First-principles data

compound	space group	case	theory	remark	result
Pt2Ag3	P42/m	-	GGA-PBEsol	-	electronic DOS in a window of about ±0.2 eV centered on the Fermi energy 0.512 states/eV per atom; modulus of rigidity (Hill average) 52.54 GPa; E_VRH 142.8 GPa; elastic stiffness coefficient c11 227.3 GPa; elastic stiffness coefficient c12 131.9 GPa; elastic stiffness coefficient c13 148.3 GPa
Hf2NbMoC4	R3m	(11-20) surface, 8.0 Å film	HSE	-	electronic DOS in a window of about ±0.2 eV centered on the Fermi energy 0.240 states/eV per atom
ScTe3	Cmcm	isolated sheet, 2 layers	HSE06+D3(BJ)	-	electronic DOS in a window of about ±0.2 eV centered on the Fermi energy 0.174 states/eV per atom
Sc5PtNi4(110) surface	P4/mmm	8.9 Å film	HSE	doubtful	electronic DOS in a window of about ±0.2 eV centered on the Fermi energy 0.516 states/eV per atom
Ga(010) surface	Cmcm	12.0 Å film	r²SCAN+D3(BJ)	-	electronic DOS in a window of about ±0.2 eV centered on the Fermi energy 0.390 states/eV per atom
Y2Al3Si2(100) surface	C2/m	19.8 Å film	DFT-LDA	-	electronic DOS in a window of about ±0.2 eV centered on the Fermi energy 0.435 states/eV per atom
Pd2AuBi4(10-11) surface	R-3m	3.9 Å film	r²SCAN+SOC	-	electronic DOS in a window of about ±0.2 eV centered on the Fermi energy 0.270 states/eV per atom
ScAu3	Pmmn	(100) surface, 9.6 Å film	HSE	-	electronic DOS in a window of about ±0.2 eV centered on the Fermi energy 0.340 states/eV per atom
Hf3In4(100) surface	P4/mbm	15.2 Å film	r²SCAN+SOC	-	electronic DOS in a window of about ±0.2 eV centered on the Fermi energy 0.901 states/eV per atom
Mg6MnGa2	-	slab model of the (10-10) surface, about 14 Å thick (on the ordered crystal's own axes), with In for the outermost Ga	HSE12s	-	electronic DOS in a window of about ±0.2 eV centered on the Fermi energy 0.384 states/eV per atom; electron spin polarization in an energy window around EF 1.44 %; largest single-site spin moment (m_max) 4.526 μB
Ti2Nb	-	(001) film, about 13 Å thick, with Ta for the outermost Ti	r²SCAN	-	electronic DOS in a window of about ±0.2 eV centered on the Fermi energy 1.295 states/eV per atom
LaAuGaAl2	-	slab model of the (100) surface, about 9 Å thick ({100} on the underlying tetragonal axes), with Sn for the outermost Al	GGA-PBEsol	-	electronic DOS in a window of about ±0.2 eV centered on the Fermi energy 0.426 states/eV per atom
YB6(110) surface	Pm-3m	5.8 Å film	r²SCAN	-	electronic DOS in a window of about ±0.2 eV centered on the Fermi energy 0.355 states/eV per atom
orthorhombic NiGe(001) surface	-	11.5 Å film	optB86b-vdW	-	electronic DOS in a window of about ±0.2 eV centered on the Fermi energy 0.463 states/eV per atom
TaRu3Ge2	P4/mmm	-	WC	-	electronic DOS in a window of about ±0.2 eV centered on the Fermi energy 0.572 states/eV per atom
ZrTe2	C2/m	-	r²SCAN+SOC	-	electronic DOS in a window of about ±0.2 eV centered on the Fermi energy 0.296 states/eV per atom
PtNi2Si3(11-20) surface	R3m	7.4 Å film	MS0	-	electronic DOS in a window of about ±0.2 eV centered on the Fermi energy 0.371 states/eV per atom
Y3Ni2CuAl3(10-10) surface	P-62m	6.0 Å film	GGA-PBEsol	-	electronic DOS in a window of about ±0.2 eV centered on the Fermi energy 0.728 states/eV per atom
ScPdAu4(010) surface	C2/m	12.9 Å film	r²SCAN+D3(BJ)-ATM	-	electronic DOS in a window of about ±0.2 eV centered on the Fermi energy 0.413 states/eV per atom
Pd2Ag7	P-31m	-	r²SCAN+SOC	doubtful	electronic DOS in a window of about ±0.2 eV centered on the Fermi energy 0.323 states/eV per atom
K2IrBr6	Fm-3m	(111) surface, 5.9 Å film	r²SCAN	-	electronic DOS in a window of about ±0.2 eV centered on the Fermi energy 1.186 states/eV per atom
Ca4S3(10-11) surface	R-3m	10.2 Å film	GGA-PBEsol	-	electronic DOS in a window of about ±0.2 eV centered on the Fermi energy 0.382 states/eV per atom
Sr2Pd2Zn3(110) surface	C2/m	11.4 Å film	r²SCAN	-	electronic DOS in a window of about ±0.2 eV centered on the Fermi energy 0.463 states/eV per atom
TiPt8	-	(100) film, about 8 Å thick	LDA+SOC	-	electronic DOS in a window of about ±0.2 eV centered on the Fermi energy 1.260 states/eV per atom
Ti2WRu(110) surface	P4/mmm	10.9 Å film	HSE	-	electronic DOS in a window of about ±0.2 eV centered on the Fermi energy 0.871 states/eV per atom
CaAg2Sn	Pmmn	-	v2-sregTM	-	electronic DOS in a window of about ±0.2 eV centered on the Fermi energy 0.223 states/eV per atom
Zr4CoPt	I422	-	HSE	-	electronic DOS in a window of about ±0.2 eV centered on the Fermi energy 0.962 states/eV per atom
Pt6Cu5Sb(001) surface	Immm	11.9 Å film	GGA-PBEsol	-	electronic DOS in a window of about ±0.2 eV centered on the Fermi energy 0.478 states/eV per atom
Mg2LaAs2	P-3m1	-	HSE	-	electronic DOS in a window of about ±0.2 eV centered on the Fermi energy 0.299 states/eV per atom
Ru4FeAl5(110) surface	P4/mmm	8.4 Å film	r²SCAN	-	electronic DOS in a window of about ±0.2 eV centered on the Fermi energy 0.631 states/eV per atom; electron spin polarization in an energy window around EF -21.63 %; largest single-site spin moment (m_max) 2.950 μB
MgTi(101) surface	P4/nmm	16.4 Å film	SCAN+rVV10	-	electronic DOS in a window of about ±0.2 eV centered on the Fermi energy 0.691 states/eV per atom
Ba2Pd6CuP	R-3m	-	GGA-PBEsol	-	electronic DOS in a window of about ±0.2 eV centered on the Fermi energy 0.274 states/eV per atom